Computed values

(112̄0)-oriented Mg₄RhAu₂Ag surface in R3̄m, slab thickness = 6.8 Å by DFT (PBEsol) (remark: doubtful) -> electronic density of states near the Fermi level (within about 0.2 eV) 0.411 states/eV per atom
(1 0 0)-oriented Mg₄PtCu surface in I422, slab thickness = 9.6 Å by r2SCAN+D3(BJ)-ATM -> electronic density of states near the Fermi level (within about 0.2 eV) 0.413 states/eV per atom
(1 0 0)-oriented SrPd₂ZnAl surface in I4̄m2, slab thickness = 4.2 Å by DFT (PBEsol) -> electronic density of states near the Fermi level (within about 0.2 eV) 0.331 states/eV per atom
Co₃Ga, film with its surfaces parallel to the (100) planes, ≈7-Å-thick layer by DFT (PBEsol) -> electronic density of states near the Fermi level (within about 0.2 eV) 1.461 states/eV per atom, spin polarization around the Fermi energy -67.77 %, largest local spin magnetic moment μ_spin 1.803 μB
(1 1 0)-oriented ZrTiMoPd surface in F4̄3m, slab thickness = 4.5 Å by hybrid DFT (HSE06) -> electronic density of states near the Fermi level (within about 0.2 eV) 0.588 states/eV per atom
Cu5Ge in C2/m by SG4 -> electronic density of states near the Fermi level (within about 0.2 eV) 0.300 states/eV per atom
(1 0 0)-oriented La₂Rh₂Pd surface in Immm, slab thickness = 4.6 Å by r2SCAN+SOC -> electronic density of states near the Fermi level (within about 0.2 eV) 0.501 states/eV per atom
(1 0 0)-oriented Zr₅Ru surface in C2/m, slab thickness = 10.2 Å by hybrid DFT (HSE06) -> electronic density of states near the Fermi level (within about 0.2 eV) 1.017 states/eV per atom
(0 1 0)-oriented Zr₆IrCu₅ surface in Cmmm, slab thickness = 13.6 Å by DFT (r2SCAN) -> electronic density of states near the Fermi level (within about 0.2 eV) 0.946 states/eV per atom
(0 0 1)-oriented La₃PSe₂ surface in Immm, slab thickness = 6.4 Å by DFT (LDA) -> electronic density of states near the Fermi level (within about 0.2 eV) 0.414 states/eV per atom
(1 1 0)-oriented CaMgYZn surface in F4̄3m, slab thickness = 7.8 Å by hybrid DFT (HSE06) -> electronic density of states near the Fermi level (within about 0.2 eV) 0.856 states/eV per atom
(1 1 0)-oriented Mg₄Ag₅Sn surface in P4/mmm, slab thickness = 9.6 Å by MVS -> electronic density of states near the Fermi level (within about 0.2 eV) 0.309 states/eV per atom
YNi2Zn in Pmma, (001) surface, 19.6 Å film by SG4 -> electronic density of states near the Fermi level (within about 0.2 eV) 0.663 states/eV per atom
(0001)-oriented Mg₂PdAl surface in P6₃/mmc, slab thickness = 12.9 Å by mBEEF (remark: doubtful) -> electronic density of states near the Fermi level (within about 0.2 eV) 0.331 states/eV per atom
(0 1 0)-oriented Mo₂AsS₂ surface in P2₁/m, slab thickness = 9.5 Å by hybrid DFT (HSE06) -> electronic density of states near the Fermi level (within about 0.2 eV) 0.247 states/eV per atom
(1 0 0)-oriented Sn₂HgBi₂ surface in P1̄, slab thickness = 13.2 Å by SCAN+rVV10 -> electronic density of states near the Fermi level (within about 0.2 eV) 0.461 states/eV per atom
Ag4ZnIn2 in C2/m by HSE12s -> electronic density of states near the Fermi level (within about 0.2 eV) 0.261 states/eV per atom
(1 1 0)-oriented LaCoPdSb₂ surface in P4/nmm, slab thickness = 6.8 Å by r2SCAN+rVV10 -> electronic density of states near the Fermi level (within about 0.2 eV) 0.733 states/eV per atom
(0 0 1)-oriented SrLaAu₃ surface in Cmcm, slab thickness = 9.1 Å by WC -> electronic density of states near the Fermi level (within about 0.2 eV) 0.634 states/eV per atom
Ba5Sr4Mg in P4/mmm by hybrid DFT (HSE06) -> electronic density of states near the Fermi level (within about 0.2 eV) 0.984 states/eV per atom
(1 0 0)-oriented TiMoCu surface in P4/nmm, slab thickness = 6.2 Å by DFT (PBEsol) -> electronic density of states near the Fermi level (within about 0.2 eV) 1.206 states/eV per atom
(101̄0)-oriented ScAu₅ surface in P6̄2m, slab thickness = 13.0 Å by WC -> electronic density of states near the Fermi level (within about 0.2 eV) 0.446 states/eV per atom
(0001)-oriented MgNi₃ surface in P6₃/mmc, slab thickness = 8.2 Å by DFT (LDA) -> electronic density of states near the Fermi level (within about 0.2 eV) 1.333 states/eV per atom, spin polarization around the Fermi energy -53.61 %, largest local spin magnetic moment μ_spin 0.443 μB
FeCo₃Pt in P2₁/m by DFT (r2SCAN) -> electronic density of states near the Fermi level (within about 0.2 eV) 0.740 states/eV per atom, spin polarization around the Fermi energy -58.30 %, largest local spin magnetic moment μ_spin 3.050 μB